r2SCAN predicts that MoCoSi (F-43m, No. 216) has an electronic DOS in a window of about ±0.2 eV centered on the Fermi energy of 0.997 states/eV per atom, a ⟨vF⟩ of 2.012 10⁵ m/s, an electron spin polarization in an energy window around EF of 85.33 % and a largest on-site spin moment of 0.516 Bohr magnetons.
PBE gives PtCoGeSi (Pmc21, No. 26) an electronic DOS in a window of about ±0.2 eV centered on the Fermi energy of 0.246 states/eV per atom.
PBE gives Cu2MgSiS4 (P-3m1, No. 164) an electronic DOS in a window of about ±0.2 eV centered on the Fermi energy of 0.420 states/eV per atom.
MS2 gives Sn2GePb (P3m1) an electronic DOS in a window of about ±0.2 eV centered on the Fermi energy of 0.213 states/eV per atom and a ⟨vF⟩ of 4.109 10⁵ m/s.
r2SCAN predicts that Fe2PtNi (Pmmm, No. 47) has an electronic DOS in a window of about ±0.2 eV centered on the Fermi energy of 0.622 states/eV per atom, a ⟨vF⟩ of 4.418 10⁵ m/s, an electron spin polarization in an energy window around EF of -57.30 % and a largest on-site spin moment of 3.077 Bohr magnetons.
LDA predicts that PbCdTe2 (R-3m, No. 166) (uniaxial [0001] strain of -2.4%) has an electronic DOS in a window of about ±0.2 eV centered on the Fermi energy of 0.149 states/eV per atom, a strain energy per atom of 2.239 meV per atom and a uniaxial normal stress (compression negative) of -1.003 GPa.
WC predicts that γ-TiAl (P4/mmm) (on the lattice of TiGa) has an electronic DOS in a window of about ±0.2 eV centered on the Fermi energy of 0.881 states/eV per atom, a ⟨vF⟩ of 3.746 10⁵ m/s, a Voigt–Reuss–Hill shear modulus of 74.83 GPa, a Young's modulus (Voigt–Reuss–Hill average) of 190.3 GPa, an elastic tensor component C11 of 226.2 GPa and an elastic tensor component C12 of 75.68 GPa. Experimentally, unstrained TiAl (L1_0, P4/mmm) has a Young's modulus of 173 GPa (298 K). Experimentally, unstrained TiAl (γ, P4/mmm) has a shear modulus of 70.1 GPa.
LDA gives a two-dimensional structure of ordered Hf0.5Zr0.5SeTe (isotropic in-plane strain of +2.4%) an electronic DOS in a window of about ±0.2 eV centered on the Fermi energy of 0.166 states/eV per atom, a strain energy per atom of 8.687 meV per atom and an avg. in-plane σ2D (tension > 0) of 1.515 N/m.
LDA gives ordered Ta0.5Nb0.5Ru (I4/mmm, No. 139) an electronic DOS in a window of about ±0.2 eV centered on the Fermi energy of 1.099 states/eV per atom and a ⟨vF⟩ of 4.084 10⁵ m/s.
rSCAN gives Mn2NiAg (P4/mmm, No. 123) an electronic DOS in a window of about ±0.2 eV centered on the Fermi energy of 0.407 states/eV per atom, a ⟨vF⟩ of 5.181 10⁵ m/s, an electron spin polarization in an energy window around EF of -27.01 % and a largest on-site spin moment of 3.976 Bohr magnetons.
PBEsol gives PdTe2 (P-3m1) (-1% uniaxial strain along [1-100]) an electronic DOS in a window of about ±0.2 eV centered on the Fermi energy of 0.491 states/eV per atom, a strain energy per atom of 0.508 meV per atom and a uniaxial normal stress (compression negative) of -0.746 GPa.
PBE+D3(BJ) gives AuInNF (R3m) an electronic DOS in a window of about ±0.2 eV centered on the Fermi energy of 0.335 states/eV per atom and a ⟨vF⟩ of 1.850 10⁵ m/s.
r2SCAN+rVV10 predicts that ordered InP0.5Sb0.5 (R-3m, No. 166) has an electronic DOS in a window of about ±0.2 eV centered on the Fermi energy of 0.454 states/eV per atom and a ⟨vF⟩ of 8.028 10⁵ m/s.
LDA predicts that cubic ZrC has an electronic DOS in a window of about ±0.2 eV centered on the Fermi energy of 0.151 states/eV per atom and a ⟨vF⟩ of 5.575 10⁵ m/s.
PBEsol predicts that TiNi5 (F-43m, No. 216) (at the lattice parameters of ZrNi5) has an electronic DOS in a window of about ±0.2 eV centered on the Fermi energy of 1.185 states/eV per atom.
vdW-DF2 predicts that IrO2 (P42/mnm, No. 136) has an electronic DOS in a window of about ±0.2 eV centered on the Fermi energy of 0.575 states/eV per atom.
PBEsol gives ScHf4N5 (I4/m) (-3% uniaxial strain along [110], other dimensions held) an electronic DOS in a window of about ±0.2 eV centered on the Fermi energy of 0.248 states/eV per atom, a strain energy per atom of 18.39 meV per atom and a uniaxial normal stress (compression negative) of -18.23 GPa.
r2SCAN predicts that NbMoSe2Te2 (P-6m2, No. 187) (at 3 GPa) (remark: doubtful: the average over energy may be far from the value at the Fermi level itself, and can even change the other way) has an electronic DOS in a window of about ±0.2 eV centered on the Fermi energy of 0.819 states/eV per atom.
r2SCAN gives Ag3As (Pmm2) (+2% biaxial strain in the (001) plane) an electronic DOS in a window of about ±0.2 eV centered on the Fermi energy of 0.302 states/eV per atom, a ⟨vF⟩ of 7.341 10⁵ m/s, a strain energy per atom of 3.960 meV per atom and a ⟨σ∥⟩ (tension positive) of 1.735 GPa.
r2SCAN gives PbTiS3 (Pm-3m, No. 221) (at 6 GPa) an electronic DOS in a window of about ±0.2 eV centered on the Fermi energy of 0.220 states/eV per atom.
LDA (VWN) gives In4Se3 (R-3m, No. 166) (at the lattice parameters of Bi4Se3) an electronic DOS in a window of about ±0.2 eV centered on the Fermi energy of 0.443 states/eV per atom.
PBEsol gives Pr2CuO4 (I4/mmm, No. 139) an electronic DOS in a window of about ±0.2 eV centered on the Fermi energy of 1.935 states/eV per atom, an electron spin polarization in an energy window around EF of 96.32 % and a largest on-site spin moment of 1.688 Bohr magnetons. Experimentally, it has an ordered moment of 0.4 μB (for Cu, neutron scattering).
LDA (VWN) gives EuZnSe2 (R-3m) (remark: doubtful) an electronic DOS in a window of about ±0.2 eV centered on the Fermi energy of 0.529 states/eV per atom and an electron spin polarization in an energy window around EF of 84.93 %.
PBE gives purple plague (AuAl2) (Fm-3m, No. 225) (at 10 GPa) an electronic DOS in a window of about ±0.2 eV centered on the Fermi energy of 0.291 states/eV per atom and a ⟨vF⟩ of 10.97 10⁵ m/s.
PBEsol gives AlV (P-6m2) (-0.75% biaxial strain in the (0001) plane) an electronic DOS in a window of about ±0.2 eV centered on the Fermi energy of 0.674 states/eV per atom, a strain energy per atom of 1.832 meV per atom and a ⟨σ∥⟩ (tension positive) of -2.728 GPa.
PBE predicts that Sn4Ge3 (C2/m, No. 12) has an electronic DOS in a window of about ±0.2 eV centered on the Fermi energy of 0.477 states/eV per atom.
revPBE predicts that HfTi3N4 (P4/mmm) has an electronic DOS in a window of about ±0.2 eV centered on the Fermi energy of 0.421 states/eV per atom.
LDA predicts that Rh6AgNi (P-6m2, No. 187) has an electronic DOS in a window of about ±0.2 eV centered on the Fermi energy of 1.800 states/eV per atom, an electron spin polarization in an energy window around EF of -18.59 % and a largest on-site spin moment of 0.851 Bohr magnetons.
PBEsol gives Li2CrO2 (P-3m1, No. 164) an electronic DOS in a window of about ±0.2 eV centered on the Fermi energy of 0.872 states/eV per atom, an electron spin polarization in an energy window around EF of 88.35 % and a largest on-site spin moment of 3.555 Bohr magnetons.
PBE+D4 predicts that S (Pm-3m, No. 221) has an electronic DOS in a window of about ±0.2 eV centered on the Fermi energy of 0.451 states/eV per atom and a ⟨vF⟩ of 14.88 10⁵ m/s.
LDA predicts that CdGe2SnTe5 (P3m1, No. 156) has an electronic DOS in a window of about ±0.2 eV centered on the Fermi energy of 0.595 states/eV per atom.
PBE gives a two-dimensional structure of NiO (remark: doubtful) an electronic DOS in a window of about ±0.2 eV centered on the Fermi energy of 0.599 states/eV per atom.